{"formula": "Sb_1 on clean RuAl(110)", "case": "unreacted with the surface", "xc": "PBEsol", "remark": "the same calculation in r2SCAN+rVV10 missed its lab check", "adsorption energy relative to the isolated gas-phase atom (positive = exothermic) [eV]": 4.60}
{"formula": "AlN(10-10), with one OH on each top Al and one H on each top N", "case": "band of the O-H stretch of hydrogen-bonded OH bonded to Al and Hf (one mode per cell) at the reacting site after the step O-H* + Hf(NMe2)4 → O-Hf(NMe2)3* + HNMe2, 0.9 nm² cell", "xc": "r²SCAN+rVV10", "remark": "noisy force constants; the product may have lower forms", "harmonic frequency [cm^-1]": 3530, "ν̃_harm with H replaced by ²H [cm^-1]": 2569}
{"formula": "the reaction iPr-amd* → CH3CH(CH3)NCCH3* + CH3CH(CH3)N* on Co/Si-terminated CoSi2(110)", "case": "iPr-amd: N,N'-diisopropylacetamidinate", "xc": "RPBE//rev-vdW-DF2", "remark": "not checked against measurements", "surface reaction energy ΔE, each adsorbate in its own cell [eV]": -1.10}
{"formula": "amorphous In-Ga-Zn oxide (In:Ga:Zn = 1:1:2)", "case": "O atom (neighbours Ga at 1.83 Å (which has 4 O), In at 2.03 Å (4 O), In at 2.14 Å (6 O); 4.2 Å from the defect) at an O vacancy holding one H (charge 0; as H on metal; the missing O was bonded to 1 In and 2 Zn; nearest metals Zn at 1.7 Å, Zn at 2.0 Å, In at 2.3 Å, Zn at 3.0 Å and Zn at 3.1 Å)", "xc": "LAK on r²SCAN geometries", "remark": "not checked against measurements; a learned potential made the glass; this form is never the stable one in HSE06", "¹⁷O isotropic hyperfine coupling constant [MHz]": -39.0, "principal ¹⁷O hyperfine coupling constant of smallest magnitude [MHz]": -28.0, "¹⁷O HFC tensor principal value of intermediate magnitude [MHz]": -28.4, "¹⁷O hyperfine coupling A_zz (largest-magnitude principal value) [MHz]": -60.6}
{"formula": "O interstitial near SiO2 on polar-face 4H-SiC", "case": "3.1 Å into the amorphous SiO2 from interface 1, the Si face, (0001), of 4H-SiC against SiO2, bonded to 1 O + 1 Si at charge 0, bonded to 2 Si at charge -2", "xc": "TASK", "remark": "one site in one model; the same calculation in HSE06 missed its lab check", "0/-2 CTL referenced to the 4H-SiC VBM [eV]": 0.68}
{"formula": "amorphous InGaZnO_x (In/Ga/Zn molar ratio 3/2/1)", "case": "O atom (bonded to 3 In and 1 Zn; 3.31 Å from the defect) at interstitial H (charge -1; as H on metal; nearest metals Zn at 1.6 Å, In at 1.9 Å, In at 2.8 Å, Ga at 3.1 Å and In at 3.4 Å)", "xc": "r2SCAN", "remark": "such values missed their lab check; a learned potential made the glass; usually not the lowest form at this charge; includes a lasting rearrangement of the glass", "¹⁷O quadrupolar coupling constant C_Q [MHz]": 2.19, "asymmetry parameter η of the electric field gradient tensor": 0.69}
{"formula": "clean (100) surface of germanium with p(2×2) ordering of buckled dimers", "case": "Al atom (in C4H10AlO; bonded to O and C, and to 2 Ge of the surface) of the adsorbed product of the step AlMe2(OiPr) → AlMe(OiPr)* + Me*, coverage 0.78 per nm²", "xc": "PBEsol ΔSCF on r²SCAN+rVV10 geometries", "remark": "its lab check passed, but had no case like this; its calibration, in a metal, may not carry over; the product may have lower forms", "Al 2p3/2 BE (vs. E_vac of the adsorbate-free surface, one-point calibration to experiment) [eV]": 78.51}
{"formula": "outward H diffusion at the Si/Ti-terminated (131) facet of C54-TiSi2", "case": "axes a < b < c, 1.4 H atoms/nm², from its most stable site 2.15 to 4.3 Å deep to that up to 2.15 Å deep, no tunneling", "xc": "BEEF-vdW + harmonic transition-state theory on rescaled rev-vdW-DF2 geometries and vibrations", "remark": "not checked against measurements", "decadic logarithm of the 200 °C rate coefficient in s⁻¹": 9.8, "decadic logarithm of the 300 °C rate coefficient in s⁻¹": 10.5, "decadic logarithm of the 400 °C rate coefficient in s⁻¹": 10.9}
{"formula": "amorphous Ga-Zn-O with Ga:Zn = 1:1", "case": "O atom (neighbours Ga at 1.84 Å (which has 4 O), Ga at 1.86 Å (4 O), Ga at 1.94 Å (3 O); 3.18 Å from the defect) at an O vacancy (charge 0; the missing O was bonded to 2 Ga and 1 Zn; nearest metals Zn at 1.6 Å, Ga at 1.6 Å, Ga at 2.7 Å, Zn at 3.7 Å and Ga at 3.7 Å), 1 eV broadening, energy scale calibrated to ZnO's measured peak", "xc": "r²SCAN with half a core hole", "remark": "such values missed their lab check; a learned potential made the glass", "oxygen K-edge photoabsorption onset (defined by σ reaching 0.25 Mb) [eV]": 532.85, "centre of gravity of the oxygen K-edge X-ray absorption spectrum over 528–548 eV [eV]": 539.46, "oxygen K-edge absorption peak energy (1st of 2 peaks) [eV]": 537.8, "O K-edge photoabsorption peak location (no. 2 of 2) [eV]": 545.2}
{"formula": "cubic Sc2O3", "sg": "Ia-3", "case": "fluorine substitutional on oxygen neighboring a fluorine substitutional on oxygen, in its lowest form at each charge", "xc": "DD-r²SCAN", "remark": "not checked against measurements", "lowest eigenvalue of the elastic dipole tensor in charge state 0 (positive for lattice expansion) [eV]": 3.4, "intermediate eigenvalue of the elastic dipole tensor in charge state 0 (positive for lattice expansion) [eV]": 4.8, "highest principal component of the elastic dipole tensor, P_max (charge state 0, positive for expansion of the host) [eV]": 9.5}
{"formula": "β-Si3N4(0001) with 6.0 NH2 and 6.0 NH per nm²", "case": "reaction N-SiH2(NEt2)* + N2H4 → N-SiH2(NHNH2)* + HNEt2 (co-reactant's ligand exchange; following N-H* + SiH2(NEt2)2 → N-SiH2(NEt2)* + HNEt2; the grafted Si is bonded to one NH of the surface), 1.50 nm² cell", "xc": "HSE06-D3(BJ)//r²SCAN+rVV10 with a CCSD(T) cluster correction", "remark": "not checked against measurements", "initial-state adsorption energy ΔE_ads (negative if energetically favourable) [eV]": -0.43, "energy of the separated products relative to the separated reactants [eV]": 0.04, "energy change on going from infinitely separated reactants to surface-bound products, before any desorb [eV]": -0.29, "volatile by-product desorption energy [eV]": 0.33}
{"formula": "HfZrO4", "sg": "Pc", "case": "Mg on Hf's site next to W on Hf's site, polar orthorhombic phase, Hf and Zr in alternate (001) planes, charge -1, spin 1/2, about C1 symmetry, nucleus: W with 7 O at 1.92 to 2.27 Å, part of the defect and with the most spin", "xc": "DD-PBE0 on HSE06 geometries", "atomic spin population (Voronoi partitioning) [electrons]": 0.744}
{"formula": "gaseous IrCl(NH2)", "case": "name: amidochloroiridium", "xc": "binary-encounter-Bethe (BEB) theory on G0W0 levels//ωB97X-D3(BJ)", "remark": "not checked against measurements; a ground state's spin is unsure", "maximum total electron-impact ionization cross section [Å²]": 13.4, "E(σ_max) for electron-impact ionization [eV]": 70}
{"formula": "c-In2O3", "case": "oxygen-site vacancy neighboring a nitrogen substitutional on oxygen, net spin 0 μB at charge +3 and 1 μB at charge +2, in a metastable form at charge +2", "xc": "DD-r²SCAN", "remark": "one charge is never the lowest (negative U); the pair isn't bound at some charges; the host also self-traps holes; such values missed their lab check", "emission linewidth at 0 K for hole capture by the +2 charge state [eV]": 0.41}
{"formula": "hydroxylated monoclinic HfO2(001), with 7.6 bridging OH per nm²", "case": "band of the O-H stretch of hydrogen-bonded OH bonded to two Hf (the lower in wavenumber of 2 such; one mode per cell) at the reacting site after the step O-H* + MoO2Cl2 → O-MoO2Cl* + HCl, 1.1 nm² cell", "xc": "rev-vdW-DF2", "remark": "not checked against measurements; the product may have lower forms", "surface-normal component of the infrared intensity per cell [km/mol]": 2.2}
{"formula": "Ir(CH2CHCH2)(CO)3 adsorbed on Ir(111) precovered with 3.1 CH2CHCH2 per nm²", "case": "1.61 nm² cell", "xc": "rev-vdW-DF2", "remark": "a bond is so stretched that an adsorbate may be little more than its pieces; a ligand is bound by another atom than usual", "net Bader charge of the adsorbate [e]": -0.69, "adsorption-induced work function shift Δφ [eV]": 0.26, "ω_max of the adsorbate (harmonic) [cm^-1]": 3143}
{"formula": "amorphous Ga-Zn-O with Ga:Zn = 1:2", "case": "Ga atom (bonded to 4 O at 1.80 to 1.87 Å), defect-free, quenched sample 7", "xc": "HSE06 on r²SCAN geometries", "remark": "such values missed their lab check; a learned potential made the glass", "⁷¹Ga quadrupole coupling C_Q (eQV_zz/h) [MHz]": 15.1}
{"formula": "α-cristobalite SiO2(101) surface with 4.9 single silanol groups per nm²", "case": "band of the C-H stretch of CH2 bonded to two C (mixed with the symmetric C-H stretch of CH2 bonded to two C; one mode per cell) at the reacting site after the step O-H* + Ir(EtCp)(cod) → O-Ir(cod)* + EtCpH (cod = 1,5-cyclooctadiene), 1.6 nm² cell", "xc": "r²SCAN+rVV10", "remark": "the product may have lower forms", "⟨d⟩ of the stretching bonds [Å]": 1.099, "Cartesian IFC between the bonded atoms in the bond direction [eV/Å²]": 28.2, "contribution of the assigned motion to the band [%]": 69}
{"formula": "the reaction MoOCl4* → MoCl4* + O* on Si-terminated tetragonal MoSi2(112) precovered with 16.9 Si per nm²", "case": "1.24 nm² cell", "xc": "rev-vdW-DF2", "remark": "this method missed its lab check on clean surfaces' barriers; the surface itself rearranges; the layer rearranges into a lower form than its reference; the layer has a lower arrangement that the search missed; counts from the reactant's rearranged layer; only an estimate, as no saddle converged", "energy barrier for the surface reaction from the adsorbed initial state [eV]": 0.23, "activation energy of the reverse reaction from the separately adsorbed products [eV]": 1.61}
{"formula": "amorphous Ga-Zn-O with Ga:Zn = 2:1", "case": "O atom (bonded to 2 Ga and 1 Zn at 1.85 to 1.99 Å), defect-free, quenched sample 8", "xc": "r2SCAN", "remark": "such values missed their lab check; a learned potential made the glass; the sign means little, as η is near 1", "¹⁷O quadrupolar coupling constant C_Q [MHz]": -5.81, "asymmetry parameter η of the electric field gradient tensor": 0.98}
{"formula": "OH-terminated Si(111)", "case": "one impact of a neutral 25 eV Ar atom, incident along the normal, aimed at a point 0.1 Å from the highest Si atom, on a line that passes 0.70 Å from H 2.1 Å above the top and 0.18 Å from O 1.7 Å above the top, slab at 0 K, depths below the host's highest atom, negative above it", "xc": "r²SCAN molecular dynamics", "remark": "one trajectory, not a mean", "nearest-neighbor distance of the projectile at t = 82.7 fs [Å]": 2.87, "nearest-neighbor distance of the projectile at t = 123.3 fs [Å]": 2.53, "nearest-neighbor distance of the projectile at t = 164 fs [Å]": 2.68, "nearest-neighbor distance of the projectile at t = 205.1 fs [Å]": 2.43, "nearest-neighbor distance of the projectile at t = 245.4 fs [Å]": 3.11}
{"formula": "InGaZnO4", "sg": "P2/m", "case": "zinc-on-gallium antisite defect neighboring a lithium substitutional on zinc, Ga and Zn ordered in rows, charge +1, spin 3/2, about C1 symmetry, nucleus: O with 1 Ga at 1.92 Å, 1 Li at 2.00 Å and 1 Zn at 2.05 Å, 3.34 Å from the atom with the most spin", "xc": "HSE06", "¹⁷O principal hyperfine coupling constant (smallest in magnitude) [MHz]": 24.6, "oxygen-17 hyperfine interaction tensor eigenvalue with the middle absolute value [MHz]": 25.1, "¹⁷O A-tensor eigenvalue of largest magnitude [MHz]": -100, "core spin-polarisation contribution to A_iso(¹⁷O) [MHz]": 35.8}
{"formula": "Ni(iPr-amd)2* -> Ni(CH3CH(CH2)NC(CH3)NCH(CH3)CH3)(iPr-amd)* + H* on NiAl(110) (Al/Ni termination) precovered with 4.9 C2H5 per nm²", "case": "1.64 nm² cell, iPr-amd: N,N'-diisopropylacetamidinate", "xc": "RPBE//rev-vdW-DF2", "remark": "the barrier may be too high, as the path starts above the reactants' lowest state; the clean surface was searched harder than the layer; it binds differently on the clean surface", "change in transition-state energy from the clean surface, with both energies relative to the gas [eV]": 1.84}
{"formula": "amorphous Al2SiO5 network", "case": "one Kr atom, at one cell's lowest site, centred 2.42 Å from the nearest atom of the undisturbed glass, closest contact Kr to O 2.79 Å", "xc": "r²SCAN+rVV10", "remark": "not checked against measurements; a learned potential made the glass; bonds of the glass change", "insertion energy (from the gas phase, negative when bound) [eV]": 0.52, "zero-point energy correction to the solution energy [eV]": 0.02}
{"formula": "4H-SiC", "case": "oxygen interstitial defect neighboring a silicon-on-carbon antisite defect, 4H polytype, charge -1, spin 1/2, on the hexagonal site of C, about Cs symmetry, nucleus: Si with 1 O at 1.82 Å and 4 Si at 2.15 to 2.24 Å, part of the defect and with the most spin", "xc": "r²SCAN on HSE06 geometries", "remark": "this charge is never the stable one", "atomic spin population (Voronoi partitioning) [electrons]": 0.203}
{"formula": "hydroxylated β-Ga2O3(010), with 5.8 terminal OH and 5.8 bridging OH per nm²", "case": "surface O atom (bonded to H and Ga, and to Si of the adsorbate; donating an H bond to O; 0.2 Å above the adsorbate-free surface's top heavy atom) beside the adsorbed product of the step O-H* + Si2Cl6 → O-Si(SiCl3)Cl2* + HCl (SiCl3 = trichlorosilyl), coverage 0.73 per nm²", "xc": "r²SCAN on r²SCAN+rVV10 geometries", "remark": "the product may have lower forms", "Bader charge on O in the ground state [e]": -1.47, "Bader charge on O in the core-hole state, including the charge of the hole [e]": -0.96}
{"formula": "a Ga dangling bond (backed by three N) with added NH2 near the interface of SiO2 on the polar faces of GaN", "case": "0.6 Å into the GaN from interface 1, the Ga face, (0001), of GaN against SiO2", "xc": "TASK", "remark": "one site in one model; a metastable level in HSE06; a lower structure may be missing; the passivant also bonds to other atoms; its depth differs with its charge; the same calculation in HSE06 missed its lab check", "ε(+2/+1) − E_VBM, GaN [eV]": 0.20}
{"formula": "elementary step CCHC* → CHC* + C* over Rh(211) in the presence of 19.7 preadsorbed O* per nm²", "case": "1.07 nm² cell", "xc": "rev-vdW-DF2", "remark": "this method missed its lab check on clean surfaces' barriers; the surface itself rearranges; the layer rearranges into a higher form than its reference, and a lower one may exist; an adsorbed state may be short-lived; may include a further rebuilding of the surface", "activation energy of the reverse reaction from the separately adsorbed products [eV]": 1.71}
{"formula": "pristine RuO2(110)", "case": "ordered monolayer of the phosphonic acid C8H19O3P (R-PO(OH)2 → RPO3H* + H*, R = octyl, H* on a surface anion), 5.1 molecules per nm², 2 per cell", "xc": "BEEF-vdW on rev-vdW-DF2 geometries", "remark": "not checked against measurements; r2SCAN+rVV10's magnetism here may be an artefact; not every molecule is bonded to the surface; protons moved, so the layer isn't quite the equation's product; without spin, though the layer may be magnetic", "reaction energy per molecule relative to the uncoated surface and gas-phase molecules (negative = favorable) [eV]": -2.30}
{"formula": "antipolar orthorhombic (Pbca) HfO2 with Sc on 3.12% of the cation sites and P on 3.12% of the cation sites", "case": "stress-free, one quasi-random Hf30ScPO64 cell", "xc": "HSE06 on r²SCAN+rVV10 geometries", "remark": "not checked against measurements", "calculated band gap (counting any defect levels) [eV]": 5.75}
{"formula": "aqueous [Sn(C6H4O2)(OH)3(H2O)]⁻", "case": "octahedral, singlet, ligand bound by 2 phenolic O; ligand, in any protonation state: catecholate", "xc": "ωB97M-V/SMD//B3LYP-D4 with no outer waters", "IAO partial charge of Sn [e]": 1.93, "IAO group charge of cat [e]": -1.30, "mean q_IAO per OH ligand [e]": -0.59, "net charge of the inner-sphere water molecule in the intrinsic atomic orbital basis [e]": 0.14, "highest IAO charge on any H atom [e]": 0.431}
{"formula": "amorphous InGaZnO_x (In/Ga/Zn molar ratio 2/3/1)", "case": "O atom (bonded to 3 In and 1 Ga at 2.00 to 2.37 Å), defect-free, quenched sample 6", "xc": "HSE06 on r²SCAN geometries", "remark": "such values missed their lab check; a learned potential made the glass", "¹⁷O quadrupolar coupling constant C_Q [MHz]": 2.63}